Al₂O₃ (amorphous, 7.2 surface F per nm²), reaction [C6H6N]H* + Ru(EtCp)2 → [C6H6N]Ru(EtCp)* + EtCpH (Ru(EtCp)2 = bis(ethylcyclopentadienyl)ruthenium) at a full inhibitor layer of aniline (bound by aniline → aniline*; 0.9 per nm²), 1.11 nm² cell, gas at 10 Pa | transition-state theory on rev-vdW-DF2//r²SCAN+rVV10 (remark: not checked against measurements; an unconfirmed saddle; one patch of a glass that a learned potential made; the slab has a lower form; with estimated vibrations) | Arrhenius activation energy of the reaction from the adsorbed state at 250 °C 1.95 eV | log10 of the surface reaction rate constant relative to the adsorbed state, k in s⁻¹, T = 250 °C -5.3 | log10 of the rate constant of the reverse reaction in s⁻¹ at 250 °C 7.8 | base-10 logarithm of the reactive sticking coefficient, 250 °C -17.2
wurtzite CoO(0001) with 5.7 bridging OH per nm² (a model of cobalt's native oxide), reaction O-[C6H11]* + MoO2Cl2 → O-MoOCl2(O[C6H11])* at a full inhibitor layer of 3-hexyne (bound by hexyne + H* → C6H11*; 2.8 per nm²), 1.40 nm² cell | r²SCAN+rVV10 (remark: not checked against measurements; an unconfirmed saddle; its electronic state is in doubt) | saddle-point energy relative to the isolated reactants 0.31 eV | ΔE‡ (from the adsorbed state) 0.80 eV
clean TiN(100), reaction PC4H10O3* → C4H8 + PH2O3* at a full inhibitor layer of butylphosphonic acid (bound by BuPO3H2 → PC4H10O3* + ½ H2; 5.6 per nm²), 1.78 nm² cell | RPBE//r²SCAN+rVV10 (remark: r2SCAN+rVV10 missed its lab check on layers' densities and losses; other bonds change too; the saddle may be that of another motion) | activation energy (E_act) 4.14 eV
bare (0001) face of ruthenium, reaction Ru(tmm)(CO)3 → Ru(tmm)(CO)2* + CO* (Ru(tmm)(CO)3 = tricarbonyl(trimethylenemethane)ruthenium) at a full inhibitor layer of CF3C2H4SH (bound by CF3C2H4SH → C3H4SF3* + ½ H2; 5.7 per nm²), 1.57 nm² cell, gas at 10 Pa | transition-state theory on optB88-vdW//r²SCAN+rVV10 (remark: not checked against measurements; from a constrained structure, not a true saddle; the final products' energy is unknown; the inhibitors move aside, over an unknown barrier; with estimated vibrations) | log10 of the net rate per site in s⁻¹ at 150 °C, ignoring competing reactions -70.2 | log10 of the net rate per site in s⁻¹ at 250 °C, ignoring competing reactions -57.0 | log10 of the net rate per site in s⁻¹ at 350 °C, ignoring competing reactions -48.0
amorphous MoO₃ with 4.1 × 10¹⁴ OH/cm² (model of Mo native oxide), reaction O-H* + MoO2Cl2 → O-MoO2Cl* + HCl at a full inhibitor layer of ethanol (bound by EtOH + OH* → C2H5O* + H2O; 3.4 per nm²), 1.46 nm² cell, gas at 10 Pa | transition-state theory on r²SCAN+rVV10 (remark: not checked against measurements; from a constrained structure, not a true saddle; one patch of a glass that a learned potential made; with estimated vibrations) | lg(A/s⁻¹) for the forward reaction of the adsorbed reactant, T = 400 °C 13.2 | log10 of the surface reaction rate constant relative to the adsorbed state, k in s⁻¹, T = 400 °C 5.8
amorphous HfO₂ with 6.7 OH per 100 Å² of surface, reaction Hf(NO3)4 → Hf(NO3)3* + NO3* at a full inhibitor layer of (dimethylamino)trimethylsilane (bound by SiMe3(NMe2) + H* → SiC3H9* + C2H7N; 2.5 per nm²), less one molecule per cell,, 1.19 nm² cell | rev-vdW-DF2//r²SCAN+rVV10 (remark: not checked against measurements; one patch of a glass that a learned potential made) | saddle-point energy relative to the isolated reactants -1.39 eV | ΔE‡ (from the adsorbed state) 0.26 eV | increase in TS energy caused by the inhibitor, relative to the uninhibited surface, each at its best site 0.36 eV | ΔE, separated reactants → adsorbed products -1.65 eV
distorted cubic TaN(100), bare, MoCl5 adsorbed, 1.54 nm² cell | transition-state theory on optB88-vdW//r²SCAN+rVV10 (remark: not checked against measurements; a structure isn't fully relaxed; includes a rearrangement of the surface; its electronic state is in doubt; the ideal slab's distortion is peculiar to this cell) | Arrhenius Ea for molecular desorption at 250 °C 7.37 eV | 150 °C rate constant for desorption as the intact molecule, as log10(k/s⁻¹) -68.4 | 250 °C rate constant for desorption as the intact molecule, as log10(k/s⁻¹) -51.6 | 350 °C rate constant for desorption as the intact molecule, as log10(k/s⁻¹) -40.2 | 450 °C rate constant for desorption as the intact molecule, as log10(k/s⁻¹) -32.0
OH-terminated wurtzite ZnO(0001) with a bridging hydroxyl density of 5.6 nm⁻², reaction O-[C3H9Si]* + MoO2Cl2 → O-MoOCl2(O[C3H9Si])* at a full inhibitor layer of (dimethylamino)trimethylsilane (bound by SiMe3(NMe2) + H* → SiC3H9* + C2H7N; 2.8 per nm²), less one molecule per cell,, 1.44 nm² cell | rev-vdW-DF2//r²SCAN+rVV10 (remark: not checked against measurements; an unconfirmed saddle; other bonds change too; the polar slab has an unscreened field) | saddle-point energy relative to the isolated reactants 0.16 eV | ΔE‡ (from the adsorbed state) 2.16 eV
bare Ru(0001) versus amorphous Si3N4 with 4.3 NH2 and 4.3 NH per nm², initial uptake of bis(hexafluoroacetylacetonato)copper with no inhibitor, precursor at 10 Pa | transition-state theory on optB88-vdW//r²SCAN+rVV10 (no better than guessing on published processes) (remark: r2SCAN+rVV10 missed its lab check on sticking probabilities; first steps on ideal surfaces, not a film's selectivity; one patch of a glass that a learned potential made; the slab has a lower form; this approach missed its lab check on selectivity; uptake on Ru(0001) may be too high; uptake on Si3N4 may be too low) | decadic logarithm of the uptake rate ratio r(Ru(0001))/r(Si₃N₄) at 150 °C 0.0 | decadic logarithm of the uptake rate ratio r(Ru(0001))/r(Si₃N₄) at 250 °C 1.0 | decadic logarithm of the uptake rate ratio r(Ru(0001))/r(Si₃N₄) at 350 °C 1.6
SiO₂ (amorphous, dried, strained exposed Si, 1.4 free OH/nm²), bis(ethylcyclopentadienyl)ruthenium adsorbed on a full inhibitor layer of aniline (bound by aniline → C6H6N* + H*; 1.4 per nm²), less one molecule per cell,, 1.45 nm² cell, gas at 10 Pa | transition-state theory on optB88-vdW//r²SCAN+rVV10 (remark: not checked against measurements; crowded by its periodic images; one patch of a glass that a learned potential made; the slab has a lower form; with estimated vibrations) | base-10 logarithm of the equilibrium fractional coverage of the intact adsorbate at 250 °C, without reactions -1.8
4H-SiC(0001), with one H on each top Si atom, reaction Si-H* + Hf(NEtMe)4 → Si-NEtMe* + HfH(NEtMe)3 (Hf(NEtMe)4 = tetrakis(ethylmethylamido)hafnium), 1.56 nm² cell, gas at 10 Pa | transition-state theory on HSE06-D3(BJ)//r²SCAN+rVV10 (remark: r2SCAN+rVV10 missed its lab check on sticking probabilities; a lower path may exist; on the hexagonally stacked one of this polytype's two terraces; with estimated vibrations) | log10 of the net rate per site in s⁻¹ at 150 °C, ignoring competing reactions -25.9 | log10 of the net rate per site in s⁻¹ at 250 °C, ignoring competing reactions -21.9 | log10 of the net rate per site in s⁻¹ at 350 °C, ignoring competing reactions -19.1 | log10 of the net rate per site in s⁻¹ at 450 °C, ignoring competing reactions -17.1
hydroxylated monoclinic ZrO2(-111), with 4.5 bridging OH per nm², carrying the product of O-H* + MoO2Br2 → O-MoO2Br* + HBr, reaction MoO2Br* + H2 → MoHO2* + HBr, 1.33 nm² cell, gas at 10 Pa | transition-state theory on r²SCAN+rVV10 (remark: not checked against measurements; the adsorbed and transition states count from slightly different forms of the surface; the reference surface relaxed to a lower form) | log10 of the net rate per site in s⁻¹ at 150 °C, ignoring competing reactions -15.4 | log10 of the net rate per site in s⁻¹ at 250 °C, ignoring competing reactions -11.9 | log10 of the net rate per site in s⁻¹ at 350 °C, ignoring competing reactions -9.6 | log10 of the net rate per site in s⁻¹ at 450 °C, ignoring competing reactions -7.9
unpassivated (111)-oriented CoSi₂ with a terminal Si-Co-Si trilayer, reaction Hf(NMe2)4 → C8H23HfN4* + H* (by C-H scission; Hf(NMe2)4 = tetrakis(dimethylamido)hafnium) at a full inhibitor layer of (dimethylamino)trimethylsilane (bound by SiMe3(NMe2) → SiC5H14N* + H*; 2.7 per nm²), less one molecule per cell,, 1.10 nm² cell, gas at 10 Pa | transition-state theory on r²SCAN+rVV10 (remark: not checked against measurements; assumes that the H is carried off; with estimated vibrations) | log10 of the net rate per site in s⁻¹ at 150 °C, ignoring competing reactions -12.9 | log10 of the net rate per site in s⁻¹ at 250 °C, ignoring competing reactions -12.1 | log10 of the net rate per site in s⁻¹ at 350 °C, ignoring competing reactions -11.6
bare W(110), reaction [C3H4F3S]* + Hf(NMe2)4 → NMe2* + [C3H4F3S]Hf(NMe2)3 (Hf(NMe2)4 = tetrakis(dimethylamido)hafnium) at a full inhibitor layer of CF3C2H4SH (bound by CF3C2H4SH → C3H4SF3* + ½ H2; 6.1 per nm²), less one molecule per cell,, 1.48 nm² cell | optB88-vdW//r²SCAN+rVV10 (remark: not checked against measurements; an inhibitor lifts off the surface, over an unknown barrier; from a constrained structure, not a true saddle; the reference layer relaxed to a lower form) | saddle-point energy relative to the isolated reactants 6.17 eV | ΔE‡ (from the adsorbed state) 6.99 eV
bare Cu(111), tricarbonyl(trimethylenemethane)ruthenium adsorbed on a full inhibitor layer of octylphosphonic acid (bound by OctPO3H2 → PC8H18O3* + ½ H2; 5.4 per nm²), 1.48 nm² cell | optB88-vdW//r²SCAN+rVV10 (remark: not checked against measurements) | E_ads of the molecule (negative = bound) -0.44 eV
a-Si₃N₄ slab terminated by NH₂ (4.3 nm⁻²) and NH (4.3 nm⁻²), tetrakis(dimethylamido)hafnium adsorbed on a full inhibitor layer of octylphosphonic acid (bound by OctPO3H2 + NH2* → PC8H18O3* + NH3; 4.3 per nm²), less one molecule per cell,, 1.16 nm² cell | ωB97M-V//r²SCAN+rVV10 (remark: not checked against measurements; one patch of a glass that a learned potential made; the reference layer relaxed to a lower form; the slab has a lower form) | E_ads of the molecule (negative = bound) -0.76 eV
bare (110) face of molybdenum, reaction [C6H12BO2]* + MoO2Cl2 → Cl* + [C6H12BO2]MoO2Cl* at a full inhibitor layer of pinacolborane (bound by HBpin → BC6H12O2* + ½ H2; 2.6 per nm²), 1.54 nm² cell, gas at 10 Pa | transition-state theory on optB88-vdW//r²SCAN+rVV10 (remark: not checked against measurements; from a constrained structure, not a true saddle; the top may be a constrained point on the way into the layer; with estimated vibrations) | log10 of the rate constant of the reverse reaction in s⁻¹ at 400 °C -15.4 | base-10 logarithm of the reactive sticking coefficient, 400 °C -7.6
amorphous WO3 with 4.1 OH per nm² (a model of tungsten's native oxide), reaction Ru(chd)(CO)3 → Ru(chd)(CO)2* + CO (Ru(chd)(CO)3 = tricarbonyl(1,3-cyclohexadiene)ruthenium), 1.46 nm² cell, gas at 10 Pa | transition-state theory on HSE06-D3(BJ)//r²SCAN+rVV10 (remark: r2SCAN+rVV10 missed its lab check on sticking probabilities; a lower path may exist; one patch of a glass that a learned potential made) | log10 of the net rate per site in s⁻¹ at 150 °C, ignoring competing reactions -11.5 | log10 of the net rate per site in s⁻¹ at 250 °C, ignoring competing reactions -9.3 | log10 of the net rate per site in s⁻¹ at 350 °C, ignoring competing reactions -7.7 | log10 of the net rate per site in s⁻¹ at 450 °C, ignoring competing reactions -6.6
cobalt (0001) with 100% of its fcc hollows filled by adsorbed H, reaction MoO2Cl2 → MoO2Cl* + Cl*, 0.84 nm² cell | RPBE//r²SCAN+rVV10 (remark: not checked against measurements) | ΔE, separated reactants → adsorbed products 2.14 eV
disordered RuO2 layer on Ru(0001), with 3.8 OH per nm² (a model of ruthenium's native oxide), carrying the product of O-H* + Ru(tmm)(CO)3 → O-Ru(CO)3(tmm·H)*, reaction Ru(CO)3(tmm·H)* + H2 → RuH(CO)3* + tmm·H2, 1.57 nm² cell | r²SCAN+rVV10 (remark: not checked against measurements; a higher saddle may lie on the way; one patch of a glass that a learned potential made) | saddle-point energy relative to the isolated reactants 1.03 eV
hydroxylated rutile SnO2(110), with 4.7 terminal OH and 4.7 bridging OH per nm², MoCl5 adsorbed on a full inhibitor layer of (dimethylamino)trimethylsilane (bound by SiMe3(NMe2) + H* → SiC3H9* + C2H7N; 2.3 per nm²), 1.29 nm² cell, gas at 10 Pa | transition-state theory on rev-vdW-DF2//r²SCAN+rVV10 (remark: not checked against measurements; sensitive to the slab's thickness; with estimated vibrations) | base-10 logarithm of the equilibrium fractional coverage of the intact adsorbate at 400 °C, without reactions -11.0
AlN(0001) surface (3/4 ML NH₂ + 1/4 ML NH₃ atop Al) bearing N-MoO₂Br* formed from N-H* and MoO₂Br₂ with release of HBr, reaction MoO2Br* + H2 → MoHO2* + HBr, 1.00 nm² cell | r²SCAN+rVV10 (remark: not checked against measurements; an unconfirmed saddle; the polar slab has an unscreened field; the precursor's own reaction is doubtful) | ΔE‡ (from the adsorbed state) 1.46 eV | saddle-point energy relative to the isolated reactants 1.38 eV